Formula, Space group, System, Theory, Remark, Result
Heusler LuCu2In, Fm-3m, -, PBE, -, density of states within about 0.2 eV of the Fermi level 0.351 states/eV per atom; mean Fermi velocity 7.175 10⁵ m/s
rhombohedral tantalum vanadium molybdenum selenide (TaV2MoSe6), R3, -, PBEsol, doubtful, density of states within about 0.2 eV of the Fermi level 0.545 states/eV per atom; spin polarisation near the Fermi level 16.17 %; largest spin moment on one atom 1.801 μB
C54 TiSi2, Fddd, at 1.5 GPa, PBE, -, density of states within about 0.2 eV of the Fermi level 0.365 states/eV per atom
orthorhombic zirconium hafnium silicide (ZrHfSi2), Pmmm, -, r2SCAN, -, density of states within about 0.2 eV of the Fermi level 0.412 states/eV per atom